Q: What does r2SCAN+rVV10 give for a gain peak (mostly the antisymmetric N-C stretch of CH3 bonded to N; the higher in wavenumber of 2 such) in the infrared difference spectrum (after less before, reacting groups only, field normal to the surface, 20 cm-1 line width) of the step O-H* + HfCp(NMe2)3 → O-Hf(NMe2)3* + CpH on α-cristobalite SiO2(101) with 4.9 single silanols per nm² (1.6 nm² cell) (remark: such values missed their lab check in r2SCAN+rVV10; the product may have lower forms)?
A: The harmonic wavenumber is 1167 cm-1.

Q: What does r2SCAN give for a Ga atom (with a share of the trapped electrons; neighbours O at 1.91, 2.01, 2.09 and 2.29 Å; nearest metal Ga at 2.92 Å; 1.55 Å from the defect) at an O vacancy (charge 0; the missing O was bonded to 2 In and 2 Ga; nearest metals Ga at 1.6 Å, In at 2.1 Å, Ga at 2.2 Å, In at 2.4 Å and Ga at 3.4 Å) in non-crystalline In-Ga oxide of metal composition In:Ga = 2:1 (remark: not checked against measurements; a learned potential made the glass; the structure isn't a minimum in HSE06; with the core hole its sign may differ)?
A: The initial-state Ga 1s binding-energy shift (relative to its element's mean in the defect-free film) is 0.22 eV and the initial-state Ga 1s binding-energy shift (relative to the same atom without the defect) is 0.23 eV.

Task: estimate the r2SCAN+rVV10 result for the reaction O-H* + Cu(acac)2 → O-Cu(acac)* + Hacac (first ligand exchange) on hydroxylated monoclinic-phase HfO2 (-111), OH site density 2.3 per nm² terminal plus 2.3 per nm² bridging (1.31 nm² supercell).
Answer: zero-point correction to the adsorption energy before reaction 0.00 eV and zero-point correction to the reaction energy (from the separated reactants to the separated products) 0.00 eV

Task: estimate the B3LYP-D4/C-PCM result for the second intermediate in the aqueous cleavage of the Si-Si bond of Si(OH)3-Si(SiH3)2GeH3 (a cluster model of SiGe) by F⁻ (3 further explicit waters, etchant at 1 mol/L, associative path; at this point: with the bond broken and a new group on the center).
Answer: Si-Si distance (bond to the leaving group) 4.074 Å, Si-F distance (new bond) 1.614 Å and angle between the new bond and the bond to the leaving group 152 degrees

Q: What does B2GP-PLYP-D3(BJ)//ωB97X-D3(BJ) give for the gas-phase dissociative electron attachment e⁻ + Hf(NMe2)3(O2CH) → Hf(NMe2)2(O2CH) + NMe2⁻ (remark: not checked against measurements)?
A: The thermochemical threshold energy at 0 K is 3.83 eV.

Q: What does HSE06 give for a defect pair of substitutional La on the Hf site and H at an interstitial site in zircon-type hafnium silicate (charge +1, spin 1/2, about C1 symmetry, nucleus: Hf with 8 O at 2.03 to 2.30 Å, 2.08 Å from the atom with the most spin) (remark: the defect's images may have set the spin's place; the isotropic part lacks core polarization)?
A: The principal ¹⁷⁷Hf hyperfine value (smallest in size) is -16.6 MHz, the principal ¹⁷⁷Hf hyperfine value (middle in size) is -17.7 MHz and the principal ¹⁷⁷Hf hyperfine value (largest in size) is -18.9 MHz.

Q: What does ωB97M-V/SMD//B3LYP-D4 with 12 explicit outer waters give for the redox couple [Sn(C6H6O7)(OH)2(H2O)2] + 2 e⁻ ⇌ [Sn(C6H4O7)(H2O)]²⁻ + 3 H2O (aq) (ligand, in any protonation state: citrate) (remark: the method's mean absolute error on like measurements is 0.19 V)?
A: The standard reduction potential vs SHE is -0.01 V.

Q: What does PBEsol on r2SCAN geometries give for an extra Ni atom in amorphous HfAl2O5 (charge -1, Fermi level at mid-gap, mean over cells' lowest sites) (remark: not checked against measurements; a learned potential made the glass; the glass settled further in some cells)?
A: The solution energy (against bulk Ni) is 3.36 eV and the solution energy (against a free Ni atom) is -2.10 eV.

Q: What does r2SCAN with semicore states give for an In atom (bonded to 6 O at 2.14 to 2.45 Å) in amorphous In2O3 (pristine, quenched model 5) (remark: such values missed their lab check, which had only other elements; a learned potential made the glass)?
A: The quadrupole coupling C_Q of ¹¹⁵In is 275 MHz.

Q: What does r2SCAN give for Hf diffusion via vacancies in hexagonal MoC (molybdenum monocarbide) (P-6m2) (Mo-site substitutional–vacancy pair, vacancy also on the Mo site) (remark: not checked against measurements)?
A: The solute-vacancy binding energy (positive if they attract) is 0.47 eV.

Task: estimate the optB86b-vdW on r2SCAN geometries result for substitutional Fe on the Zr site in hexagonal ZrB2 (zirconium diboride) (P6/mmm) (remark: not checked against measurements; may not be converged with the cell's size).
Answer: solution energy (against bulk Fe and bulk Zr) 4.08 eV

Task: estimate the r2SCAN molecular dynamics result for the recoil ejection of Cl from the surface of α-Al2O3(0001) (initially bare) modified by replacing O with 2 Cl, 2.9 nm⁻² (Cl atom 0.24 Å below the topmost atom, with 2 Cl-Al bonds to the surface, 7.816 eV recoil along the outward surface normal, 1.37 nm² cell, 0 K, single trajectory) (remark: the fragment may still share charge with the slab where its flight was stopped).
Answer: rise of the Cl (at 8.36 fs) 0.53 Å, rise of the Cl (at 17.72 fs) 1.07 Å, rise of the Cl (at 26.6 fs) 1.51 Å, rise of the Cl (at 38.8 fs) 2.04 Å, rise of the Cl (at 52.81 fs) 2.58 Å and rise of the Cl (at 65.7 fs) 3.02 Å

Q: What does transition-state theory on PBEsol with r2SCAN+rVV10's prefactor give for a single Cl adatom on bare rutile TiO2(110) (remark: the same calculation in r2SCAN+rVV10 missed its lab check on barriers; depends on the slab's thickness)?
A: The rate per path of hopping in the second easiest direction (25 °C) is 0.80 s⁻¹, the rate per path of hopping in the second easiest direction (100 °C) is 260 s⁻¹, the rate per path of hopping in the second easiest direction (250 °C) is 190000 s⁻¹ and the rate per path of hopping in the second easiest direction (400 °C) is 7.5e+06 s⁻¹.

Task: estimate the r2SCAN result for V diffusion along the Σ7 (21-30)[0001] symmetric tilt grain boundary in hcp Ru (remark: this method missed its lab check).
Answer: segregation energy from its most stable site in bulk Ru (negative if bound) -0.48 eV

Task: estimate the r2SCAN result for K migration by the vacancy mechanism in ScAl (Pm-3m) (on Al's site, paired with a vacancy of Al).
Answer: Bader charge of K (in the lowest state) 0.49 e, magnetic moment of K (in the lowest state) 0 μB, relaxation volume (in the lowest state) 16.1 Å³ and shortest K-Sc distance (in the lowest state) 2.74 Å

Q: What does ωB97M-V//ωB97X-D3(BJ) give for the gas-phase dissociative ionization e⁻ + LaH(OEt)2 → LaH(OEt)⁺ + OEt + 2 e⁻ (remark: not checked against measurements; a structure keeps a stray imaginary mode)?
A: The thermochemical threshold energy at 0 K is 9.82 eV.

Task: estimate the rev-vdW-DF2 result for the reaction Ir(cod)(Cp)* → Ir(cyclo[CCH2CH2CHCHCH2CH2CH])(Cp)* + H* on Ir(111) precovered with 7.4 O per nm² (1.61 nm² cell, cod: 1,5-cyclooctadiene) (remark: the barrier may be too high, as the path starts above the reactants' lowest state).
Answer: C-H distance in the transition state (breaking bond) 1.77 Å, magnitude of the transition state's imaginary frequency (rigid slab) 775 cm-1, net Bader charge on the adsorbate in the transition state 0.38 e and zero-point correction to the forward barrier -0.22 eV

Q: What does r2SCAN give for a defect pair of substitutional Ti on the Zr site and substitutional Y on the Zr site in monoclinic zirconia (charge state -1)?
A: The Bader charge of Zr (one atom 4.2 Å from the defect's centre) is 2.65 e and the Bader charge of Zr (one atom 4.7 Å from the defect's centre) is 2.65 e.

Q: What does CCSD(T)//ωB97X-D3(BJ) give for the gas-phase ion-pair formation e⁻ + AlMe(NiPr2) → AlMe⁺ + NiPr2⁻ + e⁻ (remark: not checked against measurements)?
A: The thermochemical threshold energy at 0 K is 9.35 eV.

Q: What does transition-state theory on rev-vdW-DF2 with r2SCAN+rVV10's prefactor give for a single Pb adatom on 1L h-BN (remark: the same calculation in r2SCAN+rVV10 missed its lab check on barriers; the search for paths was incomplete; a saddle lies slightly off the traced path)?
A: The rate per path of hopping in the easiest direction (25 °C) is 2.7e+09 s⁻¹, the rate per path of hopping in the easiest direction (100 °C) is 9.9e+09 s⁻¹ and the rate per path of hopping in the easiest direction (250 °C) is 4.3e+10 s⁻¹.

Task: estimate the optB88-vdW//rev-vdW-DF2 result for the dissociation step *Rh(CH3)(CO)2 → *Rh(CO)2 + *CH3 on the (100) facet of Rh (remark: this method puts whole depositions too far uphill).
Answer: reaction energy (each species adsorbed separately) -0.20 eV

Task: estimate the HSE06-D3(BJ)//r2SCAN+rVV10 result for the reaction O-H* + O-Y(MeCp)2* → (O)2Y(MeCp)* + MeCpH (later ligand exchange; following O-H* + Y(MeCp)3 → O-Y(MeCp)2* + MeCpH; the grafted Y is bonded to one O and one OH of the surface) on hydroxylated Y2O3(111) (bixbyite) with 3.1 μ-OH per nm² (cell area 1.94 nm²) (remark: r2SCAN+rVV10 missed its lab check on barriers).
Answer: reverse barrier (from the adsorbed products) 0.23 eV

Q: What does r2SCAN give for a Si dangling bond (backed by three O) with added H near the interface of SiO2 on Si(001) under 1.5% biaxial tension (distance from interface 2 into the amorphous SiO2: 3.6 Å) (remark: one site in one model; shallow levels aren't counted; a lower structure may be missing)?
A: The stable charge across the gap of Si is 0.00 e.

Q: What does ωB97M-V/C-PCM//B3LYP-D4 give for the aqueous cleavage of the Sn-O bond of Sn(OH)2F-OSn(OH)3 (a cluster model of SnO2) by H3PO4 (3 further explicit waters, etchant at 1 mol/L, a path on which the metal first binds the new group) (remark: this method missed its lab check; no saddle was found, so a constrained structure stands in for it; includes the metal's uptake of water; the metal may hold too few waters; forms with a further bridge, which can be much lower, were left out)?
A: The Gibbs energy of the second transition state relative to the separated reactants (Sn-O breaks and H transfer, 25 °C) is -69.9 kJ/mol.